First-principles data

Task: estimate the r2SCAN+rVV10 shifted to the HSE06 gap result for Mo3WTe2Se6 [P3m1, #156].
Answer: refractive index at 589 nm (across c) 4.69 and refractive index at 589 nm (along c) 3.63

Task: estimate the r²SCAN result for Sn8Pd2Ni [P-1, #2].
Answer: volume 24 Å³ per atom

Task: estimate the r²SCAN result for cubic Cu3B7O13I boracite.
Answer: magnetic moment 0.0 μB per atom

Task: estimate the r²SCAN result for Ag3Mg9Ba [C2/m, #12].
Answer: interband ε2 (0.5 eV) 133, interband ε2 (0.75 eV) 68, interband ε2 (1 eV) 41, interband ε2 (1.25 eV) 28, interband ε2 (1.5 eV) 21 and interband ε2 (2 eV) 15

Q: What does r2SCAN+rVV10 give for Ge3Te2Se [C2/m, #12]?
A: The energy above hull is 73 meV/atom, the cohesive energy is 3.37 eV/atom, the density is 6.17 g/cm³ and the formation energy with spin-orbit coupling is -0.047 eV/atom.

Task: estimate the r²SCAN result for Pd4La2As3P [P-4m2, #115].
Answer: plasma frequency 3.78 eV, rms Fermi velocity 5.99 ×10⁵ m/s, resistivity times mean free path 21.3 ×10⁻¹⁶ Ω m², lowest plasma frequency 2.55 eV, highest plasma frequency 4.27 eV and resistivity times mean free path along best axis 16.5 ×10⁻¹⁶ Ω m²

Task: estimate the r²SCAN result for Zn2Nb [Fd-3m, #227] (remark: metallic, and in good metals electrons carry most of the heat).
Answer: bulk over shear modulus 1.62, longitudinal sound speed 5.82 km/s, transverse sound speed 3.39 km/s, mean sound speed 3.76 km/s, Debye temperature 456 K and minimum lattice thermal conductivity 1.2 W/(m K)

Task: estimate the r²SCAN result for Fe4Hf3P4 [Immm, #71].
Answer: sizes of spin moments (with spin-orbit coupling, Fe) 2.14 μB and net spin moment (with spin-orbit coupling) 7.91 μB per formula unit

Q: What does r2SCAN+rVV10 give for BaTe2 [C2/m, #12]?
A: The hole density of states mass is 0.51 m_e, the effective density of valence states at 300 K is 9.2e+18 per cm³ and the distance to the next valence band is 1.61 eV.

Task: estimate the r²SCAN result for NaBS2 [R-3c, #167].
Answer: hole mass (in the ab plane) 0.62 m_e and hole mass (along c) 3.1 m_e

Task: estimate the r²SCAN result for NaTlHfF6 [P-31c].
Answer: electron mass (in the ab plane) 0.89 m_e and electron mass (along c) 0.61 m_e

Task: estimate the r²SCAN result for Ta4FeP [P4/mcc].
Answer: bulk modulus 229 GPa